r2SCAN+rVV10 gives GaSiSe (R-3m) (temperature: 300) a lattice thermal conductivity in r2SCAN with dispersion forces at 300 K in the best direction of 33.6 W/(m K), a mean lattice thermal conductivity with one isotope of each element at 300 K by the Boltzmann equation in r2SCAN of 25.30 W/(m K), a share of the heat-carrying phonons' scattering that is by four-phonon collisions at 300 K by the Boltzmann equation in r2SCAN of 10.0 %, a free path beyond which half of the heat is carried at 300 K by the Boltzmann equation in r2SCAN of 158.2 nm, a lattice thermal conductivity along a at 300 K by the Boltzmann equation in r2SCAN of 33.61 W/(m K) and a lattice thermal conductivity along b at 300 K by the Boltzmann equation in r2SCAN of 33.61 W/(m K).